Formula & Symmetry & Theory & Result \\
\hline
Ti$_{2}$MoTe$_{6}$ & C2/m, monoclinic & HSE06 & calculated electronic band gap 0.00 eV \\
LiAc$_{2}$BiS$_{5}$ & Cmc2$_{1}$, orthorhombic & r²SCAN & Bader partial charge averaged over Li sites 0.88 e; Bader partial charge averaged over Bi sites 1.35 e; Bader partial charge averaged over Ac sites 2.09 e; Bader partial charge averaged over S sites -1.28 e \\
C$_{12}$H$_{9}$BrN$_{2}$ & P-1, triclinic & r2SCAN+rVV10 & effective electron mass at 16° to the c direction 0.82 m_0; effective mass of electrons (16° from the normal to the a–c plane) 3.8 m_0 \\
La2Ir4AlSi3 & P-4m2 & r²SCAN & bulk modulus B$_{0}$ 170 GPa \\
YFeRuSi$_{2}$ & I-4m2, tetragonal & r²SCAN & yttrium 4d density of states at the Fermi energy per eV per yttrium atom 0.41; iron 3d density of states at the Fermi energy per eV per iron atom 1.05; ruthenium 4d density of states at the Fermi energy per eV per ruthenium atom 0.54; silicon 3p density of states at the Fermi energy per eV per silicon atom 0.12 \\
Ag$_{2}$Au$_{8}$In & C2/m, monoclinic & r²SCAN & L* value 90; redness (a*) 0.00; b* 22; CIELAB chroma 22 \\
In4Se3 & Pnnm & r2SCAN+rVV10 shifted to the HSE06 gap & calculated absorption onset relative to the band gap 0.03 eV; direct absorption edge (α = 10 μm⁻¹) 1.77 eV; α at 589 nm (direct transitions only) 22 per μm; limiting efficiency of a 0.5-micrometre-thick solar cell based on the direct absorption spectrum 17.3 % \\
ScZr$_{3}$Rh$_{4}$ & Pmmm, orthorhombic & r²SCAN & scandium 3d occupation number per atom 1.7; barycentre of the filled part of the Sc 3d band referenced to the Fermi energy -2.80 eV; zirconium 4d occupation number per atom 2.9; barycentre of the filled part of the Zr 4d band referenced to the Fermi energy -3.08 eV; rhodium 4d occupation number per atom 8.3; barycentre of the filled part of the Rh 4d band referenced to the Fermi energy -3.22 eV \\